Computed values

| compound | space group | case | expt. | method | result |
|---|---|---|---|---|---|
| tetragonal Ni6AgBi | P4/mmm | - | - | r2SCAN | volume 13 Å³ per atom |
| bcc gold (311) | - | d_slab = 12.2 Å | Au (Fm-3m): mean surface energy 1.37 J/m² (in ultra high vacuum or helium) | r2SCAN | surface energy 0.9 J/m² |
| rhombohedral Ru5Co2 (11-20) | R-3m | d_slab = 4.0 Å | - | PBEsol | mean distance to the nearest neighbour 2.413 Å; distance between the film's outermost nuclei 2.451 Å; shortest distance between two atoms 2.186 Å |
| monoclinic Mo3WSeS7 | Cm | - | - | HISS+SOC | computed band gap 1.4 eV |